| Crystal | Symmetry | System | Theory | Remark | Result |
|---|---|---|---|---|---|
| gas-phase ion-pair formation e⁻ + HfCp(OMe)3 → HfCp(OMe)2⁺ + OCH3⁻ + e⁻ | - | - | B2GP-PLYP-D3(BJ)//ωB97X-D3(BJ) | not checked against measurements | thermodynamic threshold (T = 0 K) 9.01 eV |
| melt-quenched amorphous InGaZnO4 (quench rate 3 K/ps) | - | Zn atom (bonded to 4 O; 3.28 Å from the defect) at interstitial H (charge -1; as a hydroxyl; nearest metals Ga at 2.4 Å, In at 2.5 Å, In at 2.8 Å, In at 3.2 Å and Zn at 3.3 Å) | HSE06 on r²SCAN geometries | such values missed their lab check; a learned potential made the glass; it may ionize in a larger cell; metals trap two of the electrons, and in HSE06 such forms are almost never as stable as charge +1; includes a lasting rearrangement of the glass | zinc-67 quadrupolar coupling C_Q -28.0 MHz |
| the reaction CH3OH* → CH3* + OH* on Mo(110) precovered with 10.7 F per nm² | - | 1.12 nm² cell | RPBE//rev-vdW-DF2 | not checked against measurements; the layer rearranges into a lower form than its reference; the layer has a lower arrangement that the search missed | reaction energy with each species adsorbed separately -1.34 eV |
| BaAu2Sb2 | P21/m | r2SCAN structure, axes b < a < c | r²SCAN + spin-orbit coupling | without dispersion, so weakly bound layers or chains may lie too far apart | ρλ product (constant mean free path, from the direction-averaged conductivity) 25.5 ×10⁻¹⁶ Ω m² |
| monoclinic HfO2(-111) hydroxylated to 2.3 bridged and 2.3 terminal OH groups/nm² | - | O atom (in C5H13O2Si; bonded to C and Si, and to Hf of the surface; one of 2 alike) of the adsorbed product of the step O-H* + Si(nPr)(OMe)3 → O-Si(nPr)(OMe)2* + MeOH, at a coverage of 0.76/nm² | r²SCAN ΔSCF on r²SCAN+rVV10 geometries | its lab check passed, but had no case like this; the product may have lower forms | O 1s BE (vs. E_vac of the adsorbate-free surface, one-point calibration to experiment) 537.34 eV; oxygen 1s core-electron binding energy shift (ΔCEBE) from the same level in the substrate 2.13 eV; O 1s CLS in the initial-state approximation, relative to the substrate peak 1.12 eV; core-hole screening contribution to the O 1s BE shift relative to the substrate signal 1.01 eV |
| 4H-SiC | - | vanadium substitutional on carbon, 4H polytype, C k site, charge state +3, off-site V resembling an interstitial-vacancy pair, free-carrier scattering neglected, defect concentration 1×10²⁰ cm⁻³, directionally averaged | PBEsol (partly with r²SCAN force constants) + T-matrix and Boltzmann transport | the same calculation in r2SCAN missed its lab check on dopants that give free carriers; from a small supercell, whose images affect the defect strongly | lattice thermal conductivity at 300 K with defect scattering from the mass difference only 245 W m-1 K-1 |
| hexagonal CdSe | - | germanium substitutional on selenium (Ge_Se), growth conditions chosen to minimise the dopant's formation energy, chemical potentials of 0 eV (Ge) and -1.45 eV (Se) referenced to the elements | r²SCAN+rVV10 with HSE06 band edges | not checked against measurements | E_form (EF at midgap) 2.35 eV |
| amorphous In-Ga-Zn oxide (In:Ga:Zn = 2:2:1) | - | Ga atom (bonded to 4 O; 2.45 Å from the defect) at interstitial H (charge -1; as H on metal; nearest metals In at 1.7 Å, Ga at 2.5 Å, Ga at 2.6 Å, Ga at 3.3 Å and Ga at 3.3 Å) | DFT (r2SCAN) | not checked against measurements; a learned potential made the glass; the structure isn't a minimum in HSE06; usually not the lowest form at this charge; without the cell's charged background, about 0.2 eV higher per unit of positive charge; with the core hole its sign may differ | Ga 1s XPS binding energy shift (initial-state approximation) referenced to the mean of all Ga sites in the defect-free film -0.07 eV; Ga 1s BE shift (initial state only, same atom, defective minus pristine) -0.11 eV |
| non-polar orthorhombic (Pbcn) Hf0.5Zr0.5O2 with Ti on 12.5% of the cation sites | - | stress-free, one quasi-random Hf14Zr14Ti4O64 cell | r²SCAN+rVV10 | - | V per cation 35.68 Å3 |
| RuAl | Pm-3m | Zn on Ru's site | DFT (r2SCAN) | not checked against measurements | defect formation energy relative to the lowest-energy Zn site at the Ru-rich limit where a native defect becomes spontaneous 0.50 eV; defect formation energy relative to the lowest-energy Zn site at the Al-rich limit where a native defect becomes spontaneous 0.00 eV; ΔEf relative to the most stable Zn site (midpoint chemical potentials) 0.00 eV |
| otherwise clean Si(001)-(2×1) with one subsurface P atom directly below the reaction site | - | reaction Cl* + H* → HCl(g) (recombinative desorption) at the two atoms of one dimer (Si-Cl and Si-H), 2.36 nm² supercell | RPBE//r²SCAN+rVV10 | not checked against measurements | reaction energy ΔEr to the isolated products 2.31 eV |
| H2O* + I* → HI* + OH* step on the (111) surface of Rh | - | - | harmonic transition-state theory on r²SCAN+rVV10//rev-vdW-DF2 | the same calculation in rev-vdW-DF2 missed its lab check on barriers; the slab's lower magnetic state isn't used | log10 k_fwd (s⁻¹ per site, unit coverages) at 200 °C -9.1; log10 k_fwd (s⁻¹ per site, unit coverages) at 300 °C -5.5; log10 k_fwd (s⁻¹ per site, unit coverages) at 400 °C -3.0; 300 °C reverse rate constant per site at unit coverages, log10(k/s⁻¹) 11.8 |